DFT results

formula & space group & case & theory & remark & result \\
\hline
Ga-substituted wurtzite Zn0.67Mg0.33O (cation-site fraction 12.5%) with compensating cation vacancies (cation-site fraction 6.25%) & - & zero stress, one Zn23Mg16Ga6O48 SQS supercell, coherent switching path through the planar layered-hexagonal structure & r²SCAN+rVV10 & not checked against measurements & transition-state energy for polarization switching, relative to the initial polar state 26.0 meV per formula unit; ΔE between final and initial polarization states, E_final − E_initial, with dopants kept on their original sites 17.5 meV per formula unit \\
Si(111) with one F bonded to every outermost Si atom & - & etch step ClF3(g) → ClF (near the surface, with no covalent bond to it) + 2 F (together on the site's own Si), with the surface's Si-Si (the named bond) parted (the first reaction of ClF3 near the Si-Si back bond of (*Si)3SiF), surface unit cell of 1.15 nm² & transition-state theory on RPBE//r²SCAN+rVV10 & r2SCAN+rVV10 missed its lab check on barriers; a structure isn't fully relaxed; another bond may react more easily & log10 of the rate per empty site in s⁻¹ for gas-phase reactant at 1 Torr crossing the barrier at 25 °C -8.9; log10 of the rate per empty site in s⁻¹ for gas-phase reactant at 1 Torr crossing the barrier at 250 °C -4.3; log10 of the rate per empty site in s⁻¹ for gas-phase reactant at 1 Torr crossing the barrier at 600 °C -1.6 \\
V_O centre in the near-interface region of the Al2O3/4H-SiC(0001) system & - & 5.4 Å into the amorphous Al2O3 from interface 1, the Si face, (0001), of 4H-SiC against Al2O3, at a site bonded to 3 Al, Fermi level at the VBM of 4H-SiC, against O2 molecules & HSE06 & one site in one model; not checked against measurements & defect formation energy in charge state +1 6.82 eV; defect formation energy in charge state 0 6.69 eV \\
[NbO(O2)2(H2O)2]− in water & - & roughly pentagonal bipyramidal, singlet, ligand bound by 4 O; ligand, in any protonation state: peroxide & ωB97M-V/SMD//B3LYP-D4 with no outer waters & - & IAO charge on Nb 1.68 e; IAO ligand charge q(O2), mean per ligand -1.09 e; average net charge per water ligand from IAO population analysis 0.14 e; net charge on the oxo O atom from IAO population analysis -0.79 e; most positive IAO partial charge among the hydrogen atoms 0.447 e \\
gas-phase dissociative electron attachment e⁻ + ZnMe(SMe) → ZnMe⁻ + SMe & - & - & PBE0-D3(BJ)//ωB97X-D3(BJ) & not checked against measurements & thermodynamic threshold energy at 0 K 2.55 eV \\
SiMe3(NHSiMe3) adsorbed on fluorinated wurtzite ZnO(10-10), with 11.9 F per nm² & - & adsorbed as the whole molecule, 0.50 per square nanometre & HSE06-D3//r²SCAN+rVV10 & not checked against measurements; the surface is metastable, as it has a lower form; a bond of the surface opens & E_ads (negative for stable adsorption) -1.63 eV \\
gaseous SeMe(vinyl) & - & name: methyl(vinyl)selenium & r²SCAN-D4//ωB97X-D3(BJ) & not checked against measurements; the ion is at best metastable & adiabatic EA with the anion optimized to a complex of weakly interacting fragments -0.25 eV; vertical detachment energy of the anion (weakly bound fragments) 2.17 eV \\
hydroxylated (-111)-oriented monoclinic HfO2 surface with 2.3 × 10¹⁴ terminal and 2.3 × 10¹⁴ bridging OH per cm² & - & band of the bend of OH bonded to two Hf (the higher in wavenumber of 2 such; 2 modes per cell) at the reacting site before the step O-H* + MoO2Cl2 → O-MoO2Cl* + HCl, 1.3 nm² supercell & rev-vdW-DF2 & not checked against measurements & surface-normal component of the infrared intensity per cell 1.4 km/mol \\
the aqueous oxidation of the Ge-H bond of Ge(GeH3)2(SiH3)-H (a cluster model of SiGe) by H2O2 & - & 3 further explicit waters, etchant at 1 mol/L, one-step oxidation & ωB97M-V/SMD//B3LYP-D4 & this method missed its lab check; the change with temperature is unreliable; B3LYP-D4 and ωB97M-V disagree, so the saddle may be misplaced; probably too high, as this functional overestimates saddles with a long O-O bond; ωB97M-V's barriers for Ge and SiGe are far above those from measured etch rates & ΔG‡(80 °C, largest rise from reactants or any earlier minimum) 166.3 kJ/mol; log10(k_Eyring/s⁻¹) per bond at 80 °C with 1 mol/L etchant -11.7 \\
[CrF5(H2O)]²⁻(aq) & - & oct., spin mult. 4 & ωB97M-V/SMD//B3LYP-D4 with no outer waters & - & lowest Wiberg index of any chromium–fluorine bond 0.40; highest Wiberg bond index (WBI) between Cr and F 0.45; WBI(Cr–OH₂) 0.23 \\
non-crystalline Al2O3 carrying 7.2 OH per nm² of surface & - & Cl atom (bonded to Ge; Cl-Ge 2.13 Å; one of 3 alike) of intact adsorbed GeCl4, at a coverage of 0.90/nm² & r²SCAN ΔSCF on r²SCAN+rVV10 geometries & its lab check passed, but had no case like this; one small patch, and a learned potential made the glass; the surface is metastable, as it has a lower form; a bond of the surface opens & EB(Cl 2p3/2) (adsorbate-free surface E_vac = 0, calibrated to one experimental line) 204.54 eV \\
non-crystalline SiO2 with 4.1 surface OH groups per square nanometer & - & reaction [C2H3O2]* + Ru(EtCp)2 → EtCp* + [C2H3O2]Ru(EtCp) (Ru(EtCp)2 = bis(ethylcyclopentadienyl)ruthenium) at a full inhibitor layer of acetic acid (bound by AcOH + OH* → C2H3O2* + H2O; 3.4 per nm²), 1.45 nm² periodic slab, gas held at 10 Pa & transition-state theory on ωB97M-V//r²SCAN+rVV10 & not checked against measurements; from a constrained structure, not a true saddle; one patch of a glass that a learned potential made; the slab has a lower form; with estimated vibrations & log10 k_fwd (k_fwd in s⁻¹, adsorbed reactant) at 250 °C -22.2 \\
bare Mo(110) & - & intact adsorbed CoCp2, coverage 0.89 per nm² & r²SCAN on r²SCAN+rVV10 geometries & partly dissociated, with a bond stretched by over 18% & electron work function (EWF) with adsorbate 3.44 eV \\
AlNi & Pm-3m & freestanding [100]-oriented nanowire, 1.29 nm in diameter,, modeled as a periodic Al16Ni16 cell of 32 atoms & r2SCAN & this method missed its lab check on elements' work functions & workfunction ϕ 4.41 eV \\
aqueous cleavage of the Si-Si bond of SiH2(OH)-SiH2CH3 (a cluster model of carbon-doped silicon) by HF & - & associative pathway, 3 additional explicit waters, etchant concentration 1 mol/L & r²SCAN-D4/SMD//B3LYP-D4 & this method missed its lab check; the change with temperature is unreliable & log10(k_Eyring/s⁻¹) per bond at 80 °C with 1 mol/L etchant -2.9 \\
the gas-phase reaction [GaCl2Br]2 → 2 GaCl2Br & - & - & r²SCAN-D4//PBE0-D3(BJ) & - & ΔH_diss(298 K) 94.4 kJ/mol \\